First-principles data

optB88-vdW//rev-vdW-DF2 gives the reaction Mo(C6H6)(CO)3(g) + O3(g) → Mo(s) + C6H6(g) + 3 CO2(g) (remark: this method missed its lab check, putting depositions too far uphill) a ΔE_elec of reaction of -8.52 eV, a Gibbs free energy of reaction at 200 °C and 1 bar partial pressure of each gas of -9.59 eV, a Gibbs free energy of reaction at 300 °C and 1 bar partial pressure of each gas of -9.82 eV and a Gibbs free energy of reaction at 400 °C and 1 bar partial pressure of each gas of -10.05 eV. r²SCAN+rVV10//rev-vdW-DF2 predicts that the reaction Ru(CH3)Cp(CO)2(g) + CH3OH(g) → Ru(s) + CpH(g) + HCHO(g) + 2 CO(g) + CH4(g) (remark: this method missed its lab check, putting depositions too far uphill) has a ΔE_elec of reaction of 2.43 eV, a Gibbs free energy of reaction at 200 °C and 1 bar partial pressure of each gas of 0.14 eV, a Gibbs free energy of reaction at 300 °C and 1 bar partial pressure of each gas of -0.27 eV and a Gibbs free energy of reaction at 400 °C and 1 bar partial pressure of each gas of -0.68 eV. rev-vdW-DF2 predicts that the reaction RhCp(CO)2(g) + 10 HCOOH(g) → Rh(s) + 17 CO(g) + 15/2 H2(g) + 5 H2O(g) (remark: this method missed its lab check, putting depositions too far uphill) has a ΔE_elec of reaction of 16.95 eV, a Gibbs free energy of reaction at 200 °C and 1 bar partial pressure of each gas of 1.97 eV, a Gibbs free energy of reaction at 300 °C and 1 bar partial pressure of each gas of -0.64 eV and a Gibbs free energy of reaction at 400 °C and 1 bar partial pressure of each gas of -3.26 eV.